Calculated properties

DFT-r2SCAN run on Sc2In2N3 (P3m1) finished: volume per atom = 17 Å³ per atom